Calculated properties

OH-terminated α-cristobalite SiO2(101) with 4.9 OH nm⁻² as single silanols, reaction O-H* + InMe2(dmp) → O-InMe(dmp)* + CH4 (first ligand exchange; dmp = 3-dimethylaminopropyl), 1.63 nm² cell by HSE06-D3(BJ)//r2SCAN+rVV10 => lowest unoccupied level of the slab (after the step, with any gaseous product gone, relative to vacuum) -0.79 eV
α-Al2O3(0001) hydroxylated to 15.3 bridging OH/nm², reaction O-H* + GeMe4 → O-GeMe3* + CH4 (first ligand exchange), 1.37 nm² cell by HSE06-D3(BJ)//r2SCAN+rVV10 => lowest unoccupied level of the slab (after the step, with any gaseous product gone, relative to vacuum) -0.70 eV